Calculated properties

* TmAgTe2 (P-421m): r2SCAN+rVV10 shifted to the HSE06 gap long-wavelength refractive index 3.08, ion-clamped dielectric constant 9.50, refractive index n (λ = 589 nm) 3.72, zero-frequency electronic birefringence Δn(0) 0.089, 589 nm birefringence 0.035, photon energy at which the direct absorption coefficient reaches 1 μm⁻¹ 1.96 eV
* Cs1 H1 P1 Se3 (C2/m): r2SCAN+rVV10 shifted to the HSE06 gap long-wavelength refractive index 2.31, ion-clamped dielectric constant 5.32, refractive index n (λ = 589 nm) 2.47, zero-frequency electronic birefringence Δn(0) 0.164, 589 nm birefringence 0.171, photon energy at which the direct absorption coefficient reaches 1 μm⁻¹ 2.67 eV
* Mn1 O1 S1 Sr1 (Cmc21): r2SCAN shifted to the HSE06 gap long-wavelength refractive index 2.07, ion-clamped dielectric constant 4.28, refractive index n (λ = 589 nm) 2.15, zero-frequency electronic birefringence Δn(0) 0.109, 589 nm birefringence 0.137, Vd 18
* Cs1 F6 Na1 Pt1 (P312): r2SCAN shifted to the HSE06 gap long-wavelength refractive index 1.48, ion-clamped dielectric constant 2.19, refractive index n (λ = 589 nm) 1.49, zero-frequency electronic birefringence Δn(0) 0.004, 589 nm birefringence 0.004, Vd 53
* Cs1 F6 K1 Pt1 (P-31c): r2SCAN shifted to the HSE06 gap + SOC long-wavelength refractive index 1.46, ion-clamped dielectric constant 2.14, refractive index n (λ = 589 nm) 1.47, zero-frequency electronic birefringence Δn(0) 0.008, 589 nm birefringence 0.008, Vd 56
* CsTlAg2Br4 (I222): r2SCAN+rVV10 shifted to the HSE06 gap long-wavelength refractive index 1.98, ion-clamped dielectric constant 3.94, refractive index n (λ = 589 nm) 2.06, zero-frequency electronic birefringence Δn(0) 0.093, 589 nm birefringence 0.099, Vd 18
* ordered Mg0.75Zn0.25O (P4/mmm): r2SCAN shifted to the HSE06 gap long-wavelength refractive index 1.78, ion-clamped dielectric constant 3.17, refractive index n (λ = 589 nm) 1.80, zero-frequency electronic birefringence Δn(0) 0.010, 589 nm birefringence 0.012, Vd 51
* Ta2RuPtSn2 (I-42d): r2SCAN shifted to the HSE06 gap long-wavelength refractive index 4.10, ion-clamped dielectric constant 16.8, refractive index n (λ = 589 nm) 5.44, zero-frequency electronic birefringence Δn(0) 0.005, 589 nm birefringence 0.040, photon energy at which the direct absorption coefficient reaches 1 μm⁻¹ 2.03 eV
* KDyMgCl6 (P-31c): r2SCAN+rVV10 shifted to the HSE06 gap long-wavelength refractive index 1.65, ion-clamped dielectric constant 2.73, refractive index n (λ = 589 nm) 1.67, zero-frequency electronic birefringence Δn(0) 0.018, 589 nm birefringence 0.019, Vd 46
* indium(II) sulfide (InS) (P63/mmc): r2SCAN+rVV10 shifted to the HSE06 gap long-wavelength refractive index 2.57, ion-clamped dielectric constant 6.63, refractive index n (λ = 589 nm) 2.79, zero-frequency electronic birefringence Δn(0) 0.128, 589 nm birefringence 0.211, photon energy at which the direct absorption coefficient reaches 1 μm⁻¹ 1.72 eV
* HgC12N6H8Br2 (P-1): r2SCAN+rVV10 shifted to the HSE06 gap long-wavelength refractive index 1.92, ion-clamped dielectric constant 3.69, refractive index n (λ = 589 nm) 2.01, zero-frequency electronic birefringence Δn(0) 0.392, 589 nm birefringence 0.450, photon energy at which the direct absorption coefficient reaches 1 μm⁻¹ 2.58 eV
* Ba5 O11 Ru2 (C2/c): r2SCAN shifted to the HSE06 gap long-wavelength refractive index 2.19, ion-clamped dielectric constant 4.78, refractive index n (λ = 589 nm) 2.31, zero-frequency electronic birefringence Δn(0) 0.075, 589 nm birefringence 0.116, photon energy at which the direct absorption coefficient reaches 1 μm⁻¹ 2.78 eV
* Al2 In1 P3 (Cc): r2SCAN shifted to the HSE06 gap long-wavelength refractive index 2.79, ion-clamped dielectric constant 7.81, refractive index n (λ = 589 nm) 3.03, zero-frequency electronic birefringence Δn(0) 0.023, 589 nm birefringence 0.032, photon energy at which the direct absorption coefficient reaches 1 μm⁻¹ 3.15 eV
* B1 rubidium bromide: r2SCAN+rVV10 shifted to the HSE06 gap long-wavelength refractive index 1.60, ion-clamped dielectric constant 2.56, refractive index n (λ = 589 nm) 1.62, Vd 39, photon energy at which the direct absorption coefficient reaches 1 μm⁻¹ 5.54 eV, theoretical absorption edge offset above Eg 0.01 eV [measured: refractive index = 1.55 (rocksalt, single crystal), electronic permittivity = 2.33]
* B2 In1 Nb1 O6 (Pmn21): r2SCAN shifted to the HSE06 gap long-wavelength refractive index 1.99, ion-clamped dielectric constant 3.96, refractive index n (λ = 589 nm) 2.07, zero-frequency electronic birefringence Δn(0) 0.087, 589 nm birefringence 0.130, Vd 16
* K2LiGaF6 (Fm-3m): r2SCAN shifted to the HSE06 gap long-wavelength refractive index 1.44, ion-clamped dielectric constant 2.07, refractive index n (λ = 589 nm) 1.45, Vd 120, photon energy at which the direct absorption coefficient reaches 1 μm⁻¹ 9.40 eV, theoretical absorption edge offset above Eg 0.37 eV